MnCo2Al3 in P4/mmm, #123, (100) slab, terminated by a half layer of Al over MnCo2 by DFT-r2SCAN => WF 3.82 eV
Heusler Ni2ZnGe, (110) slab, terminated by Ni2ZnGe over Ni2ZnGe by DFT-r2SCAN => WF 4.79 eV
Cu2CdGeTeSe3 in Cm, #8, (110) slab, terminated by a half layer of Te over Cd by r2SCAN+rVV10 => WF 4.58 eV
BaNi4O8 in R-3m, (01-15) surface, ending in 2 O over 2 Ni by DFT-r2SCAN => WF 5.83 eV
Co3CdN in Pm-3m, #221, (110) slab, terminated by a half layer of Co over CoCdN by DFT-r2SCAN => WF 4.47 eV
C49 HfSi2 in Cmcm, (001) surface, ending in half a plane of HfSi2 over HfSi2 by DFT-r2SCAN => WF 4.48 eV [experiment: HfSi2 (Cmcm): work function 4.51 eV (298 K)]
NaAg2 in Fd-3m, #227, (110) slab, terminated by NaAg over Ag by DFT-r2SCAN => WF 2.99 eV
Y2MnCoSi2C in Cm, #8, (20-1) slab, terminated by Y over Co by DFT-r2SCAN => WF 2.51 eV